ordered Rb0.5K1.5N2F (Cm, no. 8), at 5 GPa; r²SCAN; density of states N(E) averaged over approximately EF ± 0.2 eV 0.403 states/eV per atom
lithium bismuth sulfide (LiBiS2) (R-3m, no. 166), +1.5% biaxial strain in the (0001) plane; r²SCAN; lattice strain perpendicular to the (0001) planes -1.032 %
ordered ZnS0.25Se0.25Te0.5 (Cm, no. 8), +3% uniaxial strain along [010], other dimensions held; HSE06; average distance from each atom to its closest neighbor 2.478 Å; d_min(Te–first shell) 2.606 Å; maximum first-shell Te–neighbour separation r_max 2.677 Å
rutile IrO2, -3.6% biaxial strain in the (110) plane; PET-OMAD-S (machine-learned potential); strain energy per atom 67.61 meV/atom; average in-plane stress (σxx + σyy)/2 (tensile > 0) -31.02 GPa